| crystal | theory | remark | activation barrier from the adsorbed reactant [eV] | energy of the transition state relative to the gas-phase reactant [eV] |
|---|---|---|---|---|
| bond scission of adsorbed (CH3)3CNH2 that gives (CH3)3CNH* and H* on molybdenum (321) | rev-vdW-DF2 | this method missed its lab check | 0.69 | -0.87 |